First-principles data

With RPA@r²SCAN, we obtain for TaVPt2 in P4/mmm a mixing energy relative to VPt and TaPt in the P4/mmm structure of -17.10 meV atom⁻¹.
Calculations on H3SBr in R3m with HSE06+D3 yield a calculated direct band gap of 5.740 eV.